HSE06 hybrid DFT predicts that triclinic HfO8TiZr2 (No. 1) (remark: doubtful: it includes the strain energy of another functional's geometry) has an energy of mixing ΔE_mix (reference states: HfZrO4 and TiZrO4, both in space group P21) of -6.303 meV/atom.